Calculated properties

Formula, Space group, Case, Theory, Remark, Average carrier speed at the Fermi level [×10⁵ m/s]
CsCu4S3, P4/mmm, r2SCAN structure, HSE, -, 3.48
L10 PdZn, "P4/mmm, no. 123", r2SCAN structure, r²SCAN + SOC, -, 12.2
YCu4In, F-43m, r2SCAN structure, HSE, "its Fermi surface is small, so slight doping could change this greatly", 3.96
ZrPdGe, Pnma, "r2SCAN structure, axes b < a < c", r²SCAN, "its Fermi surface is small, so slight doping could change this greatly", 3.30
orthorhombic Os1 Si1 Ti1, "Ima2, no. 46", "r2SCAN structure, axes c < a < b", HSE, -, 3.73
rock-salt HfC, Fm-3m, r2SCAN structure, HSE, -, 8.95
hexagonal Bi1 Pd1, "P63/mmc, no. 194", r2SCAN structure, LAK, -, 10.7
hexagonal Al3 Hf4, "P6/mmm, no. 191", r2SCAN structure, r²SCAN, -, 5.50
YPdTl, P-62m, r2SCAN structure, r²SCAN + SOC, -, 4.20
hexagonal In1 Ni1 Y1, "P-62m, no. 189", r2SCAN structure, r²SCAN + SOC, -, 4.11
orthorhombic Nb1 Re1 Si1, "Ima2, no. 46", "r2SCAN structure, axes c < a < b", r²SCAN + SOC, -, 2.14
hexagonal B2 Lu1 Ru3, "P6/mmm, no. 191", r2SCAN structure, HSE, -, 4.99
hexagonal Ga1 Mg1 Y1, "P-62m, no. 189", r2SCAN structure, r²SCAN, -, 4.52
PuNi3-type YIr3, -, r2SCAN structure, r²SCAN, -, 2.90
tetragonal Cd1 Hg2, "I4/mmm, no. 139", r2SCAN structure, r²SCAN + SOC, the lattice has imaginary phonons at 295 K in one or more functionals, 13.5
LaRh3Si2, Imma, "r2SCAN structure, axes c < a < b", r²SCAN + SOC, -, 5.58
tetragonal Ni2 P2 Y1, "I4/mmm, no. 139", r2SCAN structure, r²SCAN + SOC, -, 5.69
orthorhombic Nb1 Sn2, "Fddd, no. 70", "r2SCAN structure, axes a < b < c", r²SCAN + SOC, -, 4.31
orthorhombic Lu3 Ru1, "Pnma, no. 62", "r2SCAN structure, axes c < a < b", r²SCAN + SOC, -, 2.59
cubic Al1 Pd1, "P213, no. 198", r2SCAN structure, HSE, -, 7.67
cubic In1 Li2 Pt1, "F-43m, no. 216", r2SCAN structure, HSE, -, 11.2
cubic C1 Ru3 Sc1, "Pm-3m, no. 221", r2SCAN structure, r²SCAN + SOC, -, 4.93
monoclinic Ba1 Bi2 Pd2, "P21/m, no. 11", "r2SCAN structure, axes b < a < c", r²SCAN + SOC, "without dispersion, so weakly bound layers or chains may lie too far apart", 4.55
theta-CuGa2, P4/mmm, r2SCAN structure, HSE, -, 14.4